DFT results

When CaF2-type NiSi2 is calculated with DFT (PBE), the elastic stiffness c44 is 70.84 GPa. We ran PBE+U on AgFeGe2O6 [C222] and found that its largest on-site spin moment is 4.240 μB. In the lab, unstrained TlCl (phase not stated) shows an electron mass of 0.551 m_e (polaron mass, at 5 K or lower, cyclotron resonance). We ran GLLB-SC on TlCl [Cmcm] ((100) plane strained biaxially by +1%) (remark: doubtful) and found that its electron effective mass m* is 0.34 m_0. When ordered InGa0.5Al0.5O3 [R3] (under uniaxial strain of +3% in the [0001] direction) is calculated with MACE-MPA-0+D3(BJ) (machine-learned potential), the atomic volume is 11.0 A^3/atom.